Relaxed structures from a DFT study of the fcc Al(111) / 7 atomic planes of N-terminated rock-salt TaN(111) / fcc Al(111) junction

They can include metastable forms and reference structures, such as a clean host or a free molecule. Learned potentials proposed many of the starting structures, and made any amorphous part.

One of the parted halves (Al77N52Ta39), relaxed in r2SCAN with the first 32 atoms held:
168
Lattice="11.2688 0 0 -5.6344 9.7591 0 0 0 43" pbc="T T F"
Al -0.177 1.769 33.786
Al 2.64 1.769 33.786
Al 5.457 1.769 33.786
Al 8.274 1.769 33.786
Al -1.586 4.209 33.786
Al 1.231 4.209 33.786
Al 4.048 4.209 33.786
Al 6.866 4.209 33.786
Al -2.995 6.648 33.786
Al -0.177 6.648 33.786
Al 2.64 6.648 33.786
Al 5.457 6.648 33.786
Al -4.403 9.088 33.786
Al -1.586 9.088 33.786
Al 1.231 9.088 33.786
Al 4.048 9.088 33.786
Al 1.231 0.956 36.097
Al 4.048 0.956 36.097
Al 6.866 0.956 36.097
Al 9.683 0.956 36.097
Al -0.177 3.395 36.097
Al 2.64 3.395 36.097
Al 5.457 3.395 36.097
Al 8.274 3.395 36.097
Al -1.586 5.835 36.097
Al 1.231 5.835 36.097
Al 4.048 5.835 36.097
Al 6.866 5.835 36.097
Al -2.995 8.275 36.097
Al -0.177 8.275 36.097
Al 2.64 8.275 36.097
Al 5.457 8.275 36.097
N 6.389 0.139 17.594
N 3.26 0.843 17.724
N 8.519 2.391 17.707
N 5.436 3.19 17.697
N -0.616 4.596 17.727
N 1.658 6.855 17.67
N -1.447 7.645 17.673
N 0.316 1.532 17.797
N 2.414 3.829 17.775
N 7.595 5.437 17.753
N 3.847 9.094 17.802
N 4.573 6.11 17.894
N -4.515 8.325 17.893
Ta 1.975 8.666 18.38
Ta 3.764 2.617 18.462
Ta 1.609 0.366 18.61
Ta 9.729 1.251 18.598
Ta 0.553 3.421 18.623
Ta 5.988 4.853 18.592
Ta 2.771 5.608 18.618
Ta -3.017 7.127 18.591
Ta -0.898 9.352 18.61
Ta 5.034 7.863 18.693
Ta 6.776 1.893 18.785
Ta -2.327 4.14 18.783
Ta -0.126 6.384 18.818
N 4.987 1.375 19.758
N 0.526 8.259 19.856
N 8.195 0.458 19.961
N 7.103 3.831 20.045
N -0.849 2.591 20.079
N 1.248 4.861 20.069
N -2.132 5.91 20.066
N -2.81 8.811 20.059
N 2.03 1.949 20.155
N 4.077 4.24 20.152
N 6.17 6.553 20.237
N 3.33 7.229 20.158
N 5.477 9.444 20.215
Ta 6.329 0.22 21.117
Ta 8.473 2.431 21.06
Ta -0.72 4.551 21.072
Ta 1.368 6.776 21.101
Ta -1.252 7.587 21.087
Ta 3.563 0.77 21.203
Ta 5.529 2.898 21.159
Ta 3.65 9.081 21.408
Ta 2.377 3.656 21.461
Ta 4.526 5.961 21.493
Ta 0.286 1.288 21.565
Ta 7.504 5.506 21.581
Ta -4.592 8.243 21.61
N 1.97 0.3 22.401
N -2.828 7.2 22.378
N 9.598 1.162 22.485
N 6.807 1.829 22.548
N 3.807 2.47 22.533
N 0.538 3.281 22.49
N 8.88 4.058 22.487
N 5.8 4.592 22.539
N 2.669 5.553 22.521
N -0.219 6.22 22.491
N 1.871 8.527 22.473
N -0.931 9.276 22.484
N 4.763 7.735 22.608
Ta -1.956 5.788 23.849
Ta 7.956 0.523 23.886
Ta 4.99 1.264 23.894
Ta 1.928 1.969 23.873
Ta -1.11 2.786 23.862
Ta 7.135 3.536 23.907
Ta 4.031 4.248 23.886
Ta 1.029 5.002 23.884
Ta 6.051 6.469 23.931
Ta 3.092 7.248 23.943
Ta 0.196 8.015 23.876
Ta -2.837 8.746 23.865
Ta 5.181 9.459 23.908
N 1.408 0.168 24.98
N 9.693 1.085 25.043
N -3.361 6.997 24.974
N -1.111 9.275 25.045
N 6.696 1.821 25.088
N 3.649 2.447 25.069
N 0.634 3.197 25.051
N 8.856 4.064 25.052
N 5.799 4.708 25.088
N 2.73 5.462 25.09
N -0.248 6.28 25.058
N 4.855 7.734 25.141
N 1.859 8.561 25.096
Al -3.222 6.851 26.822
Al -4.395 9.669 26.823
Al 9.71 1.127 26.878
Al 6.852 2.089 26.915
Al 3.776 2.456 26.91
Al 0.799 2.901 26.879
Al -2.078 4.042 26.877
Al 5.675 4.859 26.92
Al 2.667 5.286 26.922
Al -0.2 6.451 26.89
Al 4.486 7.771 26.949
Al 1.699 8.922 26.907
Al -1.324 9.236 26.883
Al 4.051 0.961 29.142
Al 5.44 3.317 29.112
Al 2.578 3.45 29.112
Al -1.661 5.815 29.067
Al 1.218 5.828 29.125
Al 6.881 5.849 29.098
Al 4.137 5.859 29.1
Al -0.118 8.231 29.081
Al -2.977 8.36 29.055
Al 6.888 0.835 29.233
Al 1.213 1.081 29.203
Al 8.178 3.313 29.206
Al -0.315 3.427 29.21
Al 2.753 8.217 29.218
Al 5.572 8.365 29.243
Al 9.68 0.93 29.454
Al -1.585 7.464 31.438
Al 5.446 0.121 31.485
Al 2.657 0.157 31.47
Al 1.232 2.611 31.509
Al 4.04 2.587 31.485
Al 6.838 2.57 31.512
Al -0.19 5.035 31.477
Al 2.643 5.021 31.482
Al 5.457 5.014 31.475
Al 8.258 5.029 31.47
Al 1.23 7.437 31.474
Al 4.076 7.444 31.506
Al 6.893 7.463 31.479
Al 8.253 0.104 31.561
Al 11.136 0.151 31.558
Al 9.66 2.61 31.554

One of the parted halves (Al80), relaxed in r2SCAN with the first 32 atoms held:
80
Lattice="11.2688 0 0 -5.6344 9.7591 0 0 0 43" pbc="T T F"
Al -1.084 2.127 6.5
Al 1.734 2.127 6.5
Al 4.551 2.127 6.5
Al 7.368 2.127 6.5
Al -2.492 4.567 6.5
Al 0.325 4.567 6.5
Al 3.142 4.567 6.5
Al 5.959 4.567 6.5
Al -3.901 7.007 6.5
Al -1.084 7.007 6.5
Al 1.734 7.007 6.5
Al 4.551 7.007 6.5
Al -5.309 9.446 6.5
Al -2.492 9.446 6.5
Al 0.325 9.446 6.5
Al 3.142 9.446 6.5
Al 0.325 1.314 8.811
Al 3.142 1.314 8.811
Al 5.959 1.314 8.811
Al 8.777 1.314 8.811
Al -1.084 3.753 8.811
Al 1.734 3.753 8.811
Al 4.551 3.753 8.811
Al 7.368 3.753 8.811
Al -2.492 6.193 8.811
Al 0.325 6.193 8.811
Al 3.142 6.193 8.811
Al 5.959 6.193 8.811
Al -3.901 8.633 8.811
Al -1.084 8.633 8.811
Al 1.734 8.633 8.811
Al 4.551 8.633 8.811
Al 1.754 0.503 11.137
Al 4.572 0.503 11.136
Al 7.389 0.503 11.137
Al 10.206 0.503 11.137
Al 0.346 2.942 11.137
Al 3.163 2.942 11.137
Al 5.98 2.943 11.137
Al 8.798 2.943 11.137
Al -1.063 5.383 11.137
Al 1.754 5.382 11.137
Al 4.572 5.382 11.137
Al 7.389 5.382 11.137
Al -2.471 7.822 11.137
Al 0.346 7.822 11.136
Al 3.163 7.822 11.137
Al 5.98 7.822 11.136
Al -1.042 2.131 13.466
Al 1.775 2.131 13.466
Al 4.593 2.131 13.465
Al 7.41 2.131 13.465
Al -2.45 4.571 13.464
Al 0.367 4.571 13.465
Al 3.184 4.571 13.465
Al 6.001 4.571 13.465
Al -3.859 7.011 13.465
Al -1.042 7.011 13.465
Al 1.775 7.011 13.465
Al 4.592 7.01 13.465
Al -5.268 9.45 13.465
Al -2.451 9.45 13.464
Al 0.366 9.45 13.465
Al 3.184 9.451 13.466
Al 0.377 1.317 15.815
Al 3.193 1.317 15.812
Al 6.011 1.317 15.813
Al 8.829 1.317 15.815
Al -1.031 3.757 15.814
Al 1.786 3.757 15.814
Al 4.603 3.757 15.813
Al 7.42 3.757 15.812
Al -2.44 6.196 15.812
Al 0.377 6.197 15.813
Al 3.194 6.197 15.814
Al 6.012 6.196 15.813
Al -3.849 8.636 15.813
Al -1.032 8.636 15.814
Al 1.786 8.637 15.812
Al 4.603 8.636 15.814

One of the parted halves (Al77N52Ta39), relaxed in r2SCAN with the first 32 atoms held:
168
Lattice="11.2688 0 0 -5.6344 9.7591 0 0 0 43" pbc="T T F"
Al -1.084 2.127 6.5
Al 1.734 2.127 6.5
Al 4.551 2.127 6.5
Al 7.368 2.127 6.5
Al -2.492 4.567 6.5
Al 0.325 4.567 6.5
Al 3.142 4.567 6.5
Al 5.959 4.567 6.5
Al -3.901 7.007 6.5
Al -1.084 7.007 6.5
Al 1.734 7.007 6.5
Al 4.551 7.007 6.5
Al -5.309 9.446 6.5
Al -2.492 9.446 6.5
Al 0.325 9.446 6.5
Al 3.142 9.446 6.5
Al 0.325 1.314 8.811
Al 3.142 1.314 8.811
Al 5.959 1.314 8.811
Al 8.777 1.314 8.811
Al -1.084 3.753 8.811
Al 1.734 3.753 8.811
Al 4.551 3.753 8.811
Al 7.368 3.753 8.811
Al -2.492 6.193 8.811
Al 0.325 6.193 8.811
Al 3.142 6.193 8.811
Al 5.959 6.193 8.811
Al -3.901 8.633 8.811
Al -1.084 8.633 8.811
Al 1.734 8.633 8.811
Al 4.551 8.633 8.811
Al 1.74 0.506 11.05
Al 4.565 0.526 11.08
Al 7.362 0.496 11.112
Al 10.171 0.471 11.068
Al 0.285 2.944 11.08
Al 8.755 2.921 11.127
Al 3.125 2.968 11.075
Al 5.955 2.961 11.131
Al -1.085 5.38 11.12
Al 1.718 5.396 11.104
Al 4.554 5.387 11.116
Al 7.379 5.375 11.13
Al -2.468 7.826 11.091
Al 0.339 7.823 11.104
Al 3.137 7.803 11.1
Al 5.976 7.792 11.074
Al 1.629 2.149 13.297
Al -5.239 9.378 13.278
Al -2.447 9.556 13.331
Al -1.129 1.976 13.394
Al 4.46 2.229 13.405
Al 0.226 4.523 13.439
Al 3.066 4.596 13.414
Al -3.764 7.035 13.443
Al 4.625 6.978 13.438
Al -1.029 7.075 13.446
Al 3.164 9.358 13.42
Al 0.324 9.512 13.427
Al 7.324 2.098 13.483
Al -2.484 4.508 13.487
Al 5.971 4.623 13.505
Al 1.748 6.991 13.544
Al 1.514 5.135 15.646
Al 0.345 8.068 15.646
Al 8.436 0.917 15.724
Al 5.424 1.281 15.679
Al -0.869 3.223 15.685
Al 7.334 3.706 15.679
Al 4.389 4.089 15.669
Al -2.035 6.04 15.676
Al 6.199 6.676 15.74
Al 3.418 7.702 15.697
Al -0.071 0.166 15.821
Al 2.457 1.864 15.763
Al -2.99 8.763 15.771
N 5.22 1.407 17.523
N -0.902 2.966 17.515
N 7.319 3.684 17.528
N 4.339 4.362 17.503
N 1.284 5.136 17.475
N -1.812 5.988 17.512
N 3.459 7.429 17.524
N 0.449 8.189 17.479
N 8.264 0.715 17.564
N 2.163 2.1 17.588
N 6.421 6.699 17.589
N -2.637 8.93 17.591
N 5.614 9.7 17.663
Ta 3.017 5.639 18.634
Ta -0.014 6.431 18.632
Ta 6.946 1.948 18.72
Ta 3.898 2.609 18.725
Ta 0.845 3.368 18.687
Ta -2.21 4.234 18.66
Ta 6.012 4.93 18.704
Ta 2.191 8.706 18.693
Ta -0.852 9.422 18.681
Ta 9.959 1.194 18.808
Ta -3.113 7.213 18.755
Ta 5.192 7.969 18.81
Ta 1.683 0.4 18.852
N -0.844 2.957 20.002
N 7.375 3.91 20.041
N 4.139 4.311 20.021
N 1.381 4.958 20.005
N -1.952 5.979 20.049
N 3.48 7.511 20.033
N 0.505 8.298 20.003
N 8.286 0.616 20.144
N 5.333 1.302 20.054
N -2.704 8.884 20.144
N 2.039 2.132 20.183
N 6.505 6.754 20.196
N 5.604 9.668 20.345
Ta 1.719 6.812 20.944
Ta -0.519 4.776 21.009
Ta 8.64 2.537 21.074
Ta 5.631 3.171 21.051
Ta 4.671 6.087 21.051
Ta -1.223 7.719 21.123
Ta 3.535 0.896 21.183
Ta 6.793 0.214 21.646
Ta 2.417 3.643 21.686
Ta 7.685 5.646 21.705
Ta 0.613 1.526 21.881
Ta -4.475 8.346 21.89
Ta 3.936 9.344 21.852
N 0.094 6.444 22.217
N -0.692 9.415 22.31
N 9.862 1.582 22.377
N 6.964 2.174 22.37
N 4.122 2.577 22.373
N 0.441 3.627 22.403
N -2.124 4.302 22.368
N 5.867 4.847 22.381
N 2.899 5.605 22.353
N 2.092 8.27 22.36
N 4.864 7.554 22.468
N -2.585 7.317 22.625
N 2.228 0.31 22.669
Ta 0.254 8.032 23.828
Ta -1.102 2.926 23.938
Ta 1.013 5.155 23.879
Ta 3.165 7.226 23.93
Ta 4.885 1.207 23.978
Ta 3.943 4.343 24.015
Ta 5.971 6.508 24.02
Ta 6.96 3.58 24.085
Ta 7.888 0.529 24.337
Ta -2.257 5.813 24.31
Ta -3.066 8.74 24.418
Ta 1.792 2.055 24.481
Ta 5.224 9.558 24.546
N -0.435 6.334 24.755
N -1.219 9.232 24.841
N 3.637 2.459 24.931
N 8.681 3.966 24.94
N 9.621 1.232 25.044
N 6.5 1.82 24.95
N 0.511 3.396 25.014
N 5.688 4.645 24.998
N 2.646 5.443 24.955
N 1.826 8.543 24.978
N 4.767 7.794 25.117
N -3.543 6.974 25.165
N 1.381 0.265 25.31

One of the parted halves (Al77N52Ta39), relaxed in r2SCAN with the first 32 atoms held:
168
Lattice="11.2688 0 0 -5.6344 9.7591 0 0 0 43" pbc="T T F"
Al -1.084 2.127 6.5
Al 1.734 2.127 6.5
Al 4.551 2.127 6.5
Al 7.368 2.127 6.5
Al -2.492 4.567 6.5
Al 0.325 4.567 6.5
Al 3.142 4.567 6.5
Al 5.959 4.567 6.5
Al -3.901 7.007 6.5
Al -1.084 7.007 6.5
Al 1.734 7.007 6.5
Al 4.551 7.007 6.5
Al -5.309 9.446 6.5
Al -2.492 9.446 6.5
Al 0.325 9.446 6.5
Al 3.142 9.446 6.5
Al 0.325 1.314 8.811
Al 3.142 1.314 8.811
Al 5.959 1.314 8.811
Al 8.777 1.314 8.811
Al -1.084 3.753 8.811
Al 1.734 3.753 8.811
Al 4.551 3.753 8.811
Al 7.368 3.753 8.811
Al -2.492 6.193 8.811
Al 0.325 6.193 8.811
Al 3.142 6.193 8.811
Al 5.959 6.193 8.811
Al -3.901 8.633 8.811
Al -1.084 8.633 8.811
Al 1.734 8.633 8.811
Al 4.551 8.633 8.811
Al 1.757 0.469 11.042
Al 0.281 2.934 11.042
Al 3.159 2.977 11.039
Al 4.582 0.515 11.09
Al 7.376 0.495 11.121
Al 10.184 0.468 11.087
Al 8.76 2.926 11.126
Al 5.969 2.964 11.116
Al -1.104 5.376 11.122
Al 1.708 5.399 11.092
Al 4.551 5.401 11.123
Al -2.471 7.814 11.124
Al 0.332 7.83 11.119
Al 3.138 7.821 11.114
Al 5.972 7.806 11.117
Al 7.37 5.381 11.158
Al 1.726 2.131 13.147
Al -1.069 1.995 13.383
Al 4.522 2.26 13.367
Al 0.222 4.483 13.379
Al 3.02 4.614 13.389
Al -5.179 9.403 13.386
Al -2.388 9.534 13.393
Al 7.362 2.127 13.463
Al -2.507 4.484 13.525
Al 5.9 4.617 13.52
Al -3.81 7.039 13.516
Al -1.073 7.014 13.477
Al 1.659 6.983 13.507
Al 4.554 7.006 13.462
Al 3.21 9.384 13.494
Al 0.349 9.526 13.508
Al 10.661 0.225 15.728
Al 7.666 0.631 15.682
Al 4.6 1.041 15.695
Al 1.783 2.113 15.738
Al -1.055 3.223 15.71
Al 7.13 3.626 15.713
Al 4.099 4 15.722
Al 1.271 5.125 15.708
Al -2.262 6.042 15.704
Al 5.992 6.434 15.679
Al 3.137 7.536 15.7
Al 0.121 7.981 15.701
Al -3.423 8.885 15.732
N 7.842 0.633 17.509
N 4.801 1.35 17.505
N -1.269 2.941 17.529
N 3.959 4.353 17.539
N 0.934 5.147 17.536
N -2.127 5.889 17.537
N 6.07 6.611 17.505
N 3.066 7.377 17.534
N 0.029 8.11 17.538
N -3.036 8.869 17.544
N 5.222 9.661 17.543
N 1.756 2.123 17.572
N 6.971 3.632 17.553
Ta 1.324 0.393 18.739
Ta 9.562 1.149 18.698
Ta 6.529 1.849 18.71
Ta 3.5 2.611 18.728
Ta 0.462 3.398 18.726
Ta 8.685 4.146 18.721
Ta 5.678 4.874 18.705
Ta 2.662 5.632 18.708
Ta -0.392 6.381 18.734
Ta -3.452 7.117 18.717
Ta 4.808 7.883 18.706
Ta 1.755 8.643 18.701
Ta -1.28 9.387 18.691
N 7.871 0.619 20.02
N 4.81 1.322 20.037
N 6.118 6.625 19.987
N 1.775 2.1 20.081
N -1.288 2.847 20.071
N 3.913 4.42 20.127
N 0.996 5.077 20.083
N -2.195 5.874 20.061
N 3.104 7.527 20.088
N 0.001 8.263 20.105
N -3.048 8.973 20.141
N 5.251 9.67 20.134
N 6.97 3.707 20.155
Ta 1.318 6.933 21.137
Ta -0.81 4.643 21.193
Ta -1.779 7.675 21.247
Ta 5.192 3.107 21.311
Ta 4.424 6.295 21.264
Ta 6.237 0.371 21.423
Ta 0.066 1.723 21.444
Ta 8.223 2.329 21.379
Ta 2.215 3.755 21.441
Ta 3.163 1.059 21.462
Ta 7.401 5.629 21.458
Ta 6.477 8.28 21.453
Ta 3.554 9.332 21.461
N -0.379 6.442 22.429
N 8.706 4.238 22.527
N 5.595 4.93 22.528
N 2.576 5.681 22.475
N 1.734 8.553 22.513
N -1.188 9.376 22.531
N 1.442 0.323 22.578
N 0.336 3.6 22.61
N 4.611 7.875 22.64
N 9.619 1.448 22.668
N 6.5 2.159 22.688
N 3.628 2.862 22.706
N -3.281 7.391 22.681
Ta 1.785 2.222 23.722
Ta 7.86 0.735 23.755
Ta 6.154 6.772 23.783
Ta 4.716 1.457 23.916
Ta -2.283 5.976 23.916
Ta 5.135 9.725 23.853
Ta 0.862 5.185 24.031
Ta 3.934 4.457 24.144
Ta 3.084 7.495 24.125
Ta 0.021 8.299 24.053
Ta -1.208 2.917 24.177
Ta 6.963 3.647 24.153
Ta -3.096 8.974 24.186
N 6.095 0.215 24.816
N -0.857 4.782 24.842
N 1.297 6.957 24.817
N 3.08 0.952 24.876
N 0.06 1.692 24.852
N 8.284 2.487 24.925
N 2.178 4.031 24.873
N 7.387 5.442 24.868
N 4.354 6.217 24.855
N -1.663 7.721 24.851
N -4.802 8.486 24.883
N 3.454 9.203 24.88
N 5.228 3.232 24.95

One of the parted halves (Al80), relaxed in r2SCAN with the first 32 atoms held:
80
Lattice="11.2688 0 0 -5.6344 9.7591 0 0 0 43" pbc="T T F"
Al -0.177 1.769 33.786
Al 2.64 1.769 33.786
Al 5.457 1.769 33.786
Al 8.274 1.769 33.786
Al -1.586 4.209 33.786
Al 1.231 4.209 33.786
Al 4.048 4.209 33.786
Al 6.866 4.209 33.786
Al -2.995 6.648 33.786
Al -0.177 6.648 33.786
Al 2.64 6.648 33.786
Al 5.457 6.648 33.786
Al -4.403 9.088 33.786
Al -1.586 9.088 33.786
Al 1.231 9.088 33.786
Al 4.048 9.088 33.786
Al 1.231 0.956 36.097
Al 4.048 0.956 36.097
Al 6.866 0.956 36.097
Al 9.683 0.956 36.097
Al -0.177 3.395 36.097
Al 2.64 3.395 36.097
Al 5.457 3.395 36.097
Al 8.274 3.395 36.097
Al -1.586 5.835 36.097
Al 1.231 5.835 36.097
Al 4.048 5.835 36.097
Al 6.866 5.835 36.097
Al -2.995 8.275 36.097
Al -0.177 8.275 36.097
Al 2.64 8.275 36.097
Al 5.457 8.275 36.097
Al -0.23 1.766 26.785
Al 2.588 1.765 26.785
Al 5.405 1.765 26.786
Al 8.222 1.766 26.785
Al -1.638 4.206 26.785
Al 1.179 4.206 26.786
Al 3.996 4.205 26.784
Al 6.813 4.205 26.784
Al -3.047 6.645 26.786
Al -0.229 6.645 26.784
Al 2.588 6.645 26.785
Al 5.405 6.645 26.787
Al -4.455 9.085 26.786
Al -1.638 9.085 26.785
Al 1.179 9.085 26.784
Al 3.997 9.085 26.785
Al 1.19 0.952 29.134
Al 4.006 0.951 29.132
Al 6.824 0.951 29.133
Al 9.641 0.952 29.133
Al -0.219 3.392 29.133
Al 2.599 3.392 29.133
Al 5.415 3.391 29.133
Al 8.233 3.391 29.133
Al -1.628 5.831 29.133
Al 1.189 5.831 29.132
Al 4.006 5.831 29.133
Al 6.824 5.83 29.133
Al -3.036 8.271 29.133
Al -0.219 8.271 29.133
Al 2.598 8.271 29.133
Al 5.415 8.271 29.133
Al 2.619 0.14 31.461
Al 5.436 0.14 31.461
Al 8.253 0.14 31.461
Al 11.07 0.14 31.461
Al 1.21 2.58 31.461
Al 4.027 2.579 31.461
Al 6.844 2.58 31.461
Al 9.661 2.58 31.461
Al -0.199 5.02 31.461
Al 2.618 5.019 31.461
Al 5.436 5.02 31.461
Al 8.253 5.02 31.461
Al -1.607 7.459 31.461
Al 1.21 7.459 31.461
Al 4.027 7.459 31.461
Al 6.844 7.459 31.46
